half-Heusler PtYSb by HSE06 with spin–orbit coupling → intrinsic carrier concentration at 300 K 6.1e+13 cm^-3, intrinsic carrier concentration at 600 K 1e+17 cm^-3, intrinsic carrier concentration at 900 K 1.7e+18 cm^-3
antiperovskite SnSr₃O [Pm-3m] by r2SCAN with spin–orbit coupling (remark: The undoped crystal's own electrons and holes change the coefficient by 10 μV/K or more up to 10¹⁹ per cm³ at 300 K, up to 10¹⁹ at 600 K and up to 10²⁰ at 900 K, and the second set's often at heavier doping and lower temperature too. Those values hang on the gap, and on giving electrons and holes the same relaxation time. r2SCAN usually makes a gap too narrow. HSE06 gives these bands no gap) → intrinsic carrier concentration at 300 K 1.6e+18 cm^-3, intrinsic carrier concentration at 600 K 7.2e+18 cm^-3, intrinsic carrier concentration at 900 K 1.8e+19 cm^-3
AgLuSi [P-62m] by r2SCAN with spin–orbit coupling (remark: The undoped crystal's own electrons and holes change the coefficient by 10 μV/K or more up to 10²¹ per cm³ at 300 K, up to 10²¹ at 600 K and up to 10²¹ at 900 K, and the second set's often at heavier doping and lower temperature too. Those values, of which some even have their sign reversed, hang on the overlap, and on giving electrons and holes the same relaxation time. r2SCAN can close a real gap. HSE06 gives these bands no gap) → intrinsic carrier concentration at 300 K 3.4e+20 cm^-3, intrinsic carrier concentration at 600 K 4e+20 cm^-3, intrinsic carrier concentration at 900 K 4.9e+20 cm^-3
TaCu₃TeSe₂S [Cm] by r2SCAN with spin–orbit coupling → intrinsic carrier concentration at 900 K 1.5e+16 cm^-3
β-GaCuO₂ by r2SCAN with spin–orbit coupling (remark: The undoped crystal's own electrons and holes change the coefficient by 10 μV/K or more up to 10²⁰ per cm³ at 600 K and up to 10²¹ at 900 K, and the second set's often at heavier doping and lower temperature too. Those values, of which some even have their sign reversed, hang on the gap, and on giving electrons and holes the same relaxation time. r2SCAN usually makes a gap too narrow. HSE06 gives these bands a gap of 1.53 eV; The holes are so heavy that they may hop rather than move in bands, which the calculation assumes) → intrinsic carrier concentration at 300 K 1e+16 cm^-3, intrinsic carrier concentration at 600 K 4e+18 cm^-3, intrinsic carrier concentration at 900 K 3.4e+19 cm^-3
GeSe [R-3m] by HSE06 with spin–orbit coupling → intrinsic carrier concentration at 300 K 3.1e+17 cm^-3, intrinsic carrier concentration at 600 K 6.4e+18 cm^-3, intrinsic carrier concentration at 900 K 2.2e+19 cm^-3
Ca2Ga2Se2S3 [P-3m1] by r2SCAN with spin–orbit coupling → intrinsic carrier concentration at 900 K 1.5e+16 cm^-3
skutterudite IrP₃ [Im-3] by HSE06 with spin–orbit coupling → intrinsic carrier concentration at 600 K 2.5e+16 cm^-3, intrinsic carrier concentration at 900 K 5.9e+17 cm^-3
pyrite-type ZnS₂ by r2SCAN with spin–orbit coupling → intrinsic carrier concentration at 900 K 3.4e+15 cm^-3
SrNiTeO6 [P312] by r2SCAN+U with spin–orbit coupling (remark: The holes are so heavy that they may hop rather than move in bands, which the calculation assumes) → intrinsic carrier concentration at 900 K 1e+16 cm^-3
AgSbTeO₆ [P-31c] by r2SCAN with spin–orbit coupling (remark: The undoped crystal's own electrons and holes change the coefficient by 10 μV/K or more up to 10¹⁸ per cm³ at 600 K and up to 10²⁰ at 900 K, and the second set's often at heavier doping and lower temperature too. Those values, of which some even have their sign reversed, hang on the gap, and on giving electrons and holes the same relaxation time. r2SCAN usually makes a gap too narrow. HSE06 gives these bands a gap of 1.85 eV) → intrinsic carrier concentration at 600 K 3.1e+17 cm^-3, intrinsic carrier concentration at 900 K 4.4e+18 cm^-3
3R-CaSi₂ [R-3m] by r2SCAN with spin–orbit coupling (remark: The undoped crystal's own electrons and holes change the coefficient by 10 μV/K or more up to 10²⁰ per cm³ at 300 K, up to 10²¹ at 600 K and up to 10²¹ at 900 K, and the second set's often at heavier doping and lower temperature too. Those values, of which some even have their sign reversed, hang on the overlap, and on giving electrons and holes the same relaxation time. r2SCAN can close a real gap) → intrinsic carrier concentration at 300 K 6.3e+20 cm^-3, intrinsic carrier concentration at 600 K 6.7e+20 cm^-3, intrinsic carrier concentration at 900 K 7.3e+20 cm^-3
CuRhS2 [R-3m] by HSE06 with spin–orbit coupling → intrinsic carrier concentration at 900 K 1e+16 cm^-3
Al₂Sr₃Ge₂ [Immm] by HSE06 with spin–orbit coupling → intrinsic carrier concentration at 300 K 2.1e+21 cm^-3, intrinsic carrier concentration at 600 K 2.1e+21 cm^-3, intrinsic carrier concentration at 900 K 2.1e+21 cm^-3
AgInGa4Te8 [C2] by HSE06 with spin–orbit coupling → intrinsic carrier concentration at 600 K 1.1e+16 cm^-3, intrinsic carrier concentration at 900 K 3.2e+17 cm^-3
CuP2 [P21/c] by r2SCAN with spin–orbit coupling (remark: The undoped crystal's own electrons and holes change the coefficient by 10 μV/K or more up to 10¹⁸ per cm³ at 900 K, and the second set's often at heavier doping and lower temperature too. Those values hang on the gap, and on giving electrons and holes the same relaxation time. r2SCAN usually makes a gap too narrow. HSE06 gives these bands a gap of 1.52 eV) → intrinsic carrier concentration at 600 K 1.1e+16 cm^-3, intrinsic carrier concentration at 900 K 5.7e+17 cm^-3